{"compound": "Sc2TaN3", "space_group": "Pnma", "method": "r2SCAN", "plasma energy [eV]": 5.79, "root-mean-square Fermi velocity [×10⁵ m/s]": 7.80, "ρ0 × λ [×10⁻¹⁶ Ω m²]": 11.9, "lowest plasma frequency ωp [eV]": 4.45, "maximum plasma energy ħω_p [eV]": 6.75, "ρ0λ along the best axis [×10⁻¹⁶ Ω m²]": 9.14}
{"compound": "δ-caesium lead triiodide", "space_group": "Pnma", "method": "r2SCAN+rVV10 shifted to the HSE06 gap", "n∞": 2.20, "high-frequency dielectric constant": 4.82, "n(589 nm)": 2.33, "long-wavelength Δn": 0.057, "birefringence at 589 nm": 0.075, "Abbe number Vd": 12, "lab value": "CsPbI3 (phase not stated): refractive index = 2.46 (at 435 nm)"}
{"compound": "Ta2NbFe8Al", "space_group": "P3m1", "method": "r2SCAN", "mean net atomic charge of Ta from Bader analysis [e]": 0.84, "mean net atomic charge of Nb from Bader analysis [e]": 0.92, "mean net atomic charge of Fe from Bader analysis [e]": -0.45, "mean net atomic charge of Al from Bader analysis [e]": 1.04}
{"compound": "Na3PaHf2Se6", "space_group": "C2/m", "method": "r2SCAN", "volume per atom [Å^3/atom]": 23.4}
{"compound": "LiSr2Al(CN2)4", "space_group": "C2/c", "method": "r2SCAN with spin–orbit coupling", "VB spin splitting [meV]": 0.00, "linear spin-splitting coefficient for holes [eV Å]": 0.00, "conduction-band spin splitting [meV]": 0.00, "conduction-band spin-splitting constant α [eV Å]": 0.00}
{"compound": "Ag3VSe4", "space_group": "Pmn2_1", "method": "r2SCAN+rVV10", "avg. Bader vol. (Ag) [Å3]": 22.5, "avg. Bader vol. (V) [Å3]": 11.2, "avg. Bader vol. (Se) [Å3]": 29.8}
{"compound": "BaLaCu2Ge2", "space_group": "P-3m1", "method": "r2SCAN", "ε2^inter(3 eV)": 9.0, "ε2^inter(5 eV)": 7.5}
{"compound": "KSrVF6", "space_group": "P-31c", "method": "HSE06", "theoretical bandgap [eV]": 3.76}
{"compound": "monoclinic LiYO2", "method": "r2SCAN shifted to the HSE06 gap", "n∞": 1.81, "high-frequency dielectric constant": 3.29, "n(589 nm)": 1.84, "long-wavelength Δn": 0.023, "birefringence at 589 nm": 0.026, "Abbe number Vd": 44}
{"compound": "Sc2CrRu5B2", "space_group": "P4/mbm", "method": "r2SCAN", "wavelength of the reflectance dip [nm]": 410, "reflectivity at the dip [%]": 51}
{"compound": "Mg3Pd2Ga2", "space_group": "R-3m", "method": "r2SCAN", "lightness (L*)": 81, "CIE 1976 a* coordinate": 5, "b*": 3, "chroma C*": 6}
{"compound": "Ba6Sb3As", "space_group": "P21/c", "method": "r2SCAN+rVV10", "avg. Bader vol. (Ba) [Å3]": 34.8, "avg. Bader vol. (Sb) [Å3]": 66.2, "avg. Bader vol. (As) [Å3]": 49.6}
{"compound": "Rb2KHoF6", "space_group": "P21/c", "method": "r2SCAN", "formation energy per atom [eV atom⁻¹]": -3.60}
{"compound": "TaRuIrGa", "space_group": "I-4m2", "method": "r2SCAN", "lightness (L*)": 75, "CIE 1976 a* coordinate": 2, "b*": -4, "chroma C*": 4}
{"compound": "C16H16Au2Cl4CuN10", "space_group": "C2/m", "method": "r2SCAN+rVV10", "volume per atom [Å^3/atom]": 13.1}
{"compound": "KPb2InBr6", "space_group": "R3", "method": "r2SCAN+rVV10", "avg. Bader vol. (K) [Å3]": 22.5, "avg. Bader vol. (Pb) [Å3]": 25.6, "avg. Bader vol. (In) [Å3]": 34.7, "avg. Bader vol. (Br) [Å3]": 42.2}
{"compound": "Na3CeHo2S6", "space_group": "C2/m", "method": "r2SCAN", "remark": "4f levels left out", "E_above_hull [meV per atom]": 6, "ρ_calc [g cm⁻³]": 4.36, "total magnetization excluding the 4f moments of holmium [μB per formula unit]": 0.00}
{"compound": "Ba2MnF6", "space_group": "P-3m1", "method": "r2SCAN+U", "hole effective mass in the ab plane [m_e]": 8.3}
{"compound": "NaCdZn2F8", "space_group": "I-4", "method": "r2SCAN", "theoretical bandgap [eV]": 0.00}
{"compound": "LiLa3SiS7", "space_group": "P63", "method": "r2SCAN", "volume per atom [Å^3/atom]": 22.5}
{"compound": "C12H15BN2", "space_group": "P21/m", "method": "HSE06", "theoretical minimum direct band gap [eV]": 4.09, "theoretical band gap with SOC [eV]": 3.99}
{"compound": "C12H14Cl4N2Pt", "space_group": "P-1", "method": "r2SCAN+rVV10", "avg. Bader vol. (N) [Å3]": 13.1, "avg. Bader vol. (H) [Å3]": 5.4, "avg. Bader vol. (Pt) [Å3]": 20.9, "avg. Bader vol. (C) [Å3]": 9.4, "avg. Bader vol. (Cl) [Å3]": 29.9}
{"compound": "Mg5NiAg4", "space_group": "P4/mmm", "method": "r2SCAN", "remark": "metallic, and in good metals electrons carry most of the heat", "B/G": 2.44, "longitudinal speed of sound [km s⁻¹]": 4.42, "vt [km s⁻¹]": 2.28, "mean sound velocity vm [km s⁻¹]": 2.55, "Debye temperature [K]": 294, "theoretical minimum κL [W/(m K)]": 0.75}
{"compound": "Cr4ZnC2P", "space_group": "P-6m2", "method": "r2SCAN", "maximum spin moment within an atomic sphere [μ_B]": 1.89, "energy difference E_non-AM − EAM between the most stable non-altermagnetic and altermagnetic orders [meV per magnetic atom]": -20}